| Crystal | Symmetry | Functional | Mean atomic volume [Å³ per atom] |
|---|---|---|---|
| YAl3S6 | R3 | r²SCANh | 19 |
| LiMnPd14S16 | C2 | r2SCAN | 18 |
| Ba<sub>3</sub>GeO<sub>4</sub> | R3m, rhombohedral | r2SCAN | 20 |
| InTlP<sub>2</sub> | P-4m2, tetragonal | r²SCAN+rVV10 | 26 |
| SnGaScBa<sub>2</sub>O<sub>3</sub> | P4/nmm, tetragonal | r2SCAN | 20 |
| Ag<sub>2</sub>Lu<sub>5</sub>Na<sub>3</sub>O<sub>10</sub> | R-3m, rhombohedral | r2SCAN | 14 |
| Sc<sub>2</sub>(CN<sub>2</sub>)<sub>3</sub> (scandium carbodiimide) | R-3c, rhombohedral | r2SCAN | 13 |
| Ta<sub>8</sub>Ir<sub>8</sub>Sr<sub>15</sub>NaO<sub>48</sub> | I-4, tetragonal | r2SCAN | 13 |
| V<sub>2</sub>NbSi | P4<sub>2</sub>/mmc, tetragonal | r2SCAN | 14 |
| AlIrZr | P-62m, hexagonal | HSE06 | 17 |
| Pt<sub>16</sub>Co<sub>8</sub>BP<sub>3</sub> | Pmm2, orthorhombic | r2SCAN | 14 |
| Si<sub>4</sub>O<sub>7</sub>Te | Cmc2<sub>1</sub>, orthorhombic | r2SCAN | 23 |
| Ca7Ge2S6 | R-3m | r²SCAN+rVV10 | 23 |
| GaFe<sub>4</sub>S<sub>8</sub> | F-43m, cubic | r²SCAN+rVV10 | 17 |
| Li2SiB3 | R-3m | r2SCAN | 12 |
| AlCa<sub>7</sub> | P4/mmm, tetragonal | r2SCAN | 38 |
| AgBa<sub>4</sub>AsSe<sub>2</sub> | P4/mmm, tetragonal | r²SCAN+rVV10 | 37 |
| CrNi<sub>24</sub>Zn<sub>5</sub>O<sub>30</sub> | C2/m, monoclinic | r²SCAN+U | 9 |
| IrNiSb | P6<sub>3</sub>/mmc, hexagonal | r2SCAN | 15 |
| SnGaNi<sub>2</sub> | P2<sub>1</sub>, monoclinic | r²SCAN+rVV10 | 14 |
| Rh<sub>2</sub>Ni<sub>12</sub>O<sub>15</sub> | C2/m, monoclinic | r²SCAN+U | 10 |
| ZnCaAsF | R-3m, rhombohedral | r2SCAN | 18 |
| ScZr2Pt2 | I4/mmm | r2SCAN | 19 |
| Cs6Ag3Ta2SbTe12 | Cc | r²SCAN+rVV10 | 41 |